compound & space group & system & method & IP [eV] \\
\hline
tetragonal scheelite bismuth vanadium tetraoxide(001) & - & 5.8 Å thick film & HSE03 & 8.02 \\
HInO$_{2}$(110) & Pmn2$_{1}$, No. 31 & 13.6 Å thick film & revPBE+D3(BJ) & 6.29 \\
K2MgCl4 & I4/mmm & (100) surface, 7.4 Å film & HSE06@PBE & 7.05 \\
SnZnI$_{2}$Br$_{4}$ & - & 2D form & HSE06@PBE & 7.30 \\
Zn$_{2}$MgO$_{3}$(010) & Imm2, No. 44 & 19.4 Å thick film & PBE0@PBE & 8.08 \\
SnZrS$_{4}$ & P2/m, No. 10 & 2D form, 1L nanosheet & r²SCAN & 6.90 \\
orthorhombic lithium aluminum bromide(100) surface & Cmmm & 12.6 Å film & PW91 & 6.19 \\
GaAl$_{5}$N$_{6}$(10$\bar{1}$0) & P31m, No. 157 & 4.7 Å thick film & LDA & 5.68 \\